{"compound": "barium manganese iron oxide (Ba2MnFeO6)", "space_group": "P4/mmm", "method": "PBEsol", "D(E) averaged from about 0.2 eV below to about 0.2 eV above EF [states/eV per atom]": 0.340, "spin polarization around the Fermi energy [%]": 53.19, "maximum local spin moment [μB]": 2.894}
{"compound": "Zr2AlC MAX phase", "system": "-0.5% uniaxial strain along [0001]", "method": "WC", "D(E) averaged from about 0.2 eV below to about 0.2 eV above EF [states/eV per atom]": 0.346}
{"compound": "vanadium tungsten chromium nitride (VWCrN3)", "space_group": "P3m1", "system": "on the lattice of TaWCrN3", "method": "r2SCAN", "D(E) averaged from about 0.2 eV below to about 0.2 eV above EF [states/eV per atom]": 0.168, "spin polarization around the Fermi energy [%]": 34.00, "maximum local spin moment [μB]": 3.603}
{"compound": "ordered WSi0.5Ge0.5", "space_group": "C2/m", "method": "LAK", "D(E) averaged from about 0.2 eV below to about 0.2 eV above EF [states/eV per atom]": 0.594, "average band velocity magnitude at EF [10⁵ m/s]": 6.988}
{"compound": "niobium tungsten carbide (Nb4WC5)", "space_group": "R-3m", "method": "PBE", "D(E) averaged from about 0.2 eV below to about 0.2 eV above EF [states/eV per atom]": 0.440}
{"compound": "corundum-type V2O3", "space_group": "R-3c", "method": "r2SCAN+rVV10", "remark": "doubtful", "D(E) averaged from about 0.2 eV below to about 0.2 eV above EF [states/eV per atom]": 0.582, "spin polarization around the Fermi energy [%]": 98.79}
{"compound": "yttrium gallium carbide (Y3GaC)", "space_group": "Pm-3m", "method": "SCAN", "remark": "doubtful", "D(E) averaged from about 0.2 eV below to about 0.2 eV above EF [states/eV per atom]": 0.145}
{"compound": "Zr-Ag compound Zr2Ag", "space_group": "I4/mmm", "system": "+1% uniaxial strain along [100]", "method": "LDA (VWN)", "D(E) averaged from about 0.2 eV below to about 0.2 eV above EF [states/eV per atom]": 0.616, "average band velocity magnitude at EF [10⁵ m/s]": 4.074}
{"compound": "ordered Cu3Sn0.5Ge0.5", "space_group": "Pmm2", "system": "+3% uniaxial strain along [001], other dimensions held", "method": "PBE", "D(E) averaged from about 0.2 eV below to about 0.2 eV above EF [states/eV per atom]": 0.294, "tension-positive uniaxial stress [GPa]": 3.792}
{"compound": "Ga2SSeTe", "system": "freestanding sheet, on the lattice of Sb2SSeTe", "method": "PBEsol", "D(E) averaged from about 0.2 eV below to about 0.2 eV above EF [states/eV per atom]": 0.461}
{"compound": "lanthanum palladium antimonide (LaPd2Sb2)", "space_group": "P4/nmm", "system": "+3.38% shear strain between [110] and [001]", "method": "r2SCAN", "remark": "doubtful: the cells may differ in a second way, such as a distortion that only some of them made, so their differences needn't come from the stated change", "D(E) averaged from about 0.2 eV below to about 0.2 eV above EF [states/eV per atom]": 0.364, "strain energy [meV/atom]": 1.537, "shear component of the stress tensor [GPa]": 0.885}
{"compound": "Ag-Pd-Sn compound Ag2PdSn", "space_group": "P4/nmm", "method": "r2SCAN", "D(E) averaged from about 0.2 eV below to about 0.2 eV above EF [states/eV per atom]": 0.328}
{"compound": "CsCl-type IrAl", "method": "LDA", "remark": "doubtful", "D(E) averaged from about 0.2 eV below to about 0.2 eV above EF [states/eV per atom]": 0.288}
{"compound": "ruthenium nickel silicide (RuNiSi2)", "space_group": "P4/mmm", "method": "PBEsol", "D(E) averaged from about 0.2 eV below to about 0.2 eV above EF [states/eV per atom]": 0.339, "Drude plasma energy ħω_p averaged over directions [eV]": 5.106, "intraband plasma frequency ωp (E ∥ ab) [eV]": 5.639, "Drude plasma energy ħω_p along the c axis [eV]": 3.822, "directionally averaged resistivity–mean free path product [10⁻¹⁶ Ω m²]": 12.83, "in-plane ρ0 × λ (⊥ c) [10⁻¹⁶ Ω m²]": 10.81}
{"compound": "titanium tantalum carbide (Ti4TaC5)", "space_group": "R-3m", "method": "PBEsol", "D(E) averaged from about 0.2 eV below to about 0.2 eV above EF [states/eV per atom]": 0.228}
{"compound": "tantalum nitride (Ta2N)", "space_group": "I4_1/amd", "method": "PBEsol", "D(E) averaged from about 0.2 eV below to about 0.2 eV above EF [states/eV per atom]": 0.397}